Within PBE0-D3(BJ)//ωB97X-D3(BJ), gaseous Mo(MeCp)(CO)2 (name: dicarbonyl(methylcyclopentadienyl)molybdenum) is found to have a vertical ionization energy of 7.06 eV.
gaseous FeCl3 (name: iron trichloride) was studied in B2GP-PLYP-D3(BJ)//ωB97X-D3(BJ) (remark: not checked against measurements), where its vertical ionization energy equals 11.31 eV, its vertical electron affinity equals 3.97 eV, its adiabatic electron affinity equals 4.24 eV and its anion vertical detachment energy equals 4.52 eV.
Within B2GP-PLYP-D3(BJ)//ωB97X-D3(BJ), gaseous TiMeCl2 (name: dichloro(methyl)titanium) (remark: not checked against measurements) is found to have a vertical ionization energy of 8.53 eV, an adiabatic ionization energy of 8.15 eV, a vertical electron affinity of 1.07 eV, an adiabatic electron affinity of 1.47 eV and an anion vertical detachment energy of 1.88 eV.
Within r2SCAN-D4//ωB97X-D3(BJ), gaseous CdH (name: cadmium monohydride) (remark: not checked against measurements) is found to have a vertical ionization energy of 7.76 eV, an adiabatic ionization energy of 7.73 eV, a vertical electron affinity of 0.78 eV, an adiabatic electron affinity of 0.90 eV and an anion vertical detachment energy of 0.98 eV.
Within ωB97M-V//ωB97X-D3(BJ), gaseous V(O)Me (name: methyloxovanadium) (remark: not checked against measurements) is found to have a vertical ionization energy of 8.16 eV, an adiabatic ionization energy of 7.80 eV, a vertical electron affinity of 1.05 eV, an adiabatic electron affinity of 1.17 eV and an anion vertical detachment energy of 1.26 eV.
gaseous Al(tBu)3 (name: tris(tert-butyl)aluminium) was studied in B2GP-PLYP-D3(BJ)//ωB97X-D3(BJ), where its vertical ionization energy equals 8.10 eV and its adiabatic ionization energy equals 7.42 eV.
Within ωB97M-V//ωB97X-D3(BJ), gaseous Ta(OEt)4 (name: tetraethoxotantalum) (remark: not checked against measurements) is found to have a vertical ionization energy of 6.24 eV, an adiabatic ionization energy of 4.31 eV, a vertical electron affinity of 0.12 eV, an adiabatic electron affinity of 0.78 eV and an anion vertical detachment energy of 1.22 eV.
gaseous SnMe3(NSi2H6) (name: (disilylamido)trimethyltin) was studied in PBE0-D3(BJ)//ωB97X-D3(BJ) (remark: not checked against measurements), where its vertical ionization energy equals 8.56 eV and its adiabatic ionization energy equals 8.13 eV.
Within ωB97M-V//ωB97X-D3(BJ), gaseous GeCl(NH2)2 (name: diamidochlorogermanium) (remark: not checked against measurements) is found to have a vertical ionization energy of 8.35 eV, an adiabatic ionization energy of 6.82 eV, a vertical electron affinity of 1.49 eV, an adiabatic electron affinity of 2.49 eV and an anion vertical detachment energy of 3.50 eV.
gaseous GaF(OH) (name: fluoro(hydroxo)gallium) was studied in PBE0-D3(BJ)//ωB97X-D3(BJ) (remark: not checked against measurements), where its vertical ionization energy equals 9.63 eV, its adiabatic ionization energy equals 8.52 eV, its vertical electron affinity equals 1.90 eV, its adiabatic electron affinity equals 2.38 eV and its anion vertical detachment energy equals 2.84 eV.
Within ωB97M-V//ωB97X-D3(BJ), gaseous InMe3(PH3) (name: trimethyl(phosphine)indium) (remark: not checked against measurements) is found to have a vertical ionization energy of 8.61 eV, an adiabatic ionization energy of 7.62 eV, an adiabatic electron affinity (the anion is in loosely held pieces) of 0.05 eV and an anion vertical detachment energy (the anion is in loosely held pieces) of 1.00 eV.
gaseous LaCp (name: (cyclopentadienyl)lanthanum) was studied in B2GP-PLYP-D3(BJ)//ωB97X-D3(BJ) (remark: not checked against measurements; a ground state's spin is unsure; not a one-electron transition, so may not be a spectrum's first strong band), where its vertical ionization energy equals 4.91 eV.
gaseous AlMe(nBu) (name: butyl(methyl)aluminium) was studied in r2SCAN-D4//ωB97X-D3(BJ) (remark: not checked against measurements), where its vertical ionization energy equals 6.72 eV, its vertical electron affinity equals 0.35 eV, its adiabatic electron affinity equals 0.79 eV and its anion vertical detachment energy equals 1.03 eV.
Within r2SCAN-D4//ωB97X-D3(BJ), gaseous Fe(CO)5 (name: pentacarbonyliron) (remark: not checked against measurements; the double hybrid and the other functionals disagree) is found to have a vertical ionization energy of 8.72 eV, an adiabatic electron affinity of 1.05 eV and an anion vertical detachment energy of 2.32 eV.
gaseous Pd(OAc)2 (name: bis(acetato)palladium) was studied in ωB97M-V//ωB97X-D3(BJ) (remark: not checked against measurements), where its vertical ionization energy equals 9.63 eV, its adiabatic ionization energy equals 9.51 eV, its vertical electron affinity equals 0.83 eV and its adiabatic electron affinity equals 2.16 eV.
gaseous NbCl3 (name: niobium trichloride) was studied in B2GP-PLYP-D3(BJ)//ωB97X-D3(BJ) (remark: not checked against measurements), where its vertical ionization energy equals 8.11 eV, its adiabatic ionization energy equals 7.90 eV, its vertical electron affinity equals 1.74 eV, its adiabatic electron affinity equals 2.05 eV and its anion vertical detachment energy equals 2.35 eV.